Calculated properties

sX-LDA run on Al₄InP₃Sb₂ in R3m finished: computed band gap = 0.79 eV
HSE06 hybrid DFT run on InCaSrN in Cmcm finished: computed band gap = 0.00 eV
r2SCAN meta-GGA run on Ta2RuPt in I4/mmm finished: computed band gap = 0.00 eV
BEEF-vdW run on InScCaO₄ in Cmc2₁ finished: computed band gap = 3.57 eV
HSE12s run on ZrHf₂SiC₄ (112̄0) surface in P3m1, 7.0 Å film finished: computed band gap = 1.54 eV
HISS+SOC run on VNb₂TaC₂ (112̄0) surface in P3m1, 7.7 Å film finished: computed band gap = 0.00 eV
HSE06 hybrid DFT run on Zn₄AuHf (112̄0) surface in P6/mmm, 4.3 Å film finished: computed band gap = 0.00 eV
HSE12 run on ZnCaGe in P6₃/mmc finished: computed band gap = 0.00 eV
DFT (PBEsol) run on GaFe₃Ta₂ (101̄0) surface in P6₃/mmc, 4.2 Å film finished: computed band gap = 0.00 eV
DFT-LDA run on Hf2Nb2Zn in I4/mmm, (110) surface, 9.4 Å film finished: computed band gap = 0.00 eV
HSE06 hybrid DFT run on GeSi₅C₂ (112̄0) surface in P3m1, 5.0 Å film finished: computed band gap = 0.00 eV
rVV10 run on GeSiS₃ in P2₁/c, 2D form, 2 layers finished: computed band gap = 2.09 eV
HSEsol run on ScPdGa in P-6m2 finished: computed band gap = 0.00 eV
HSEsol run on BiRh₆Mg₅, thin (010)-oriented layer, about 13 Å thick ({110} on the underlying cubic axes), with Cd for the outermost Mg finished: computed band gap = 0.00 eV
HSE06 hybrid DFT run on Ga₄Sr₃ (010) surface in Immm, 11.8 Å film finished: computed band gap = 0.00 eV
DFT (PBEsol) run on HgMg₃Te₄ in P4̄3m finished: computed band gap = 1.15 eV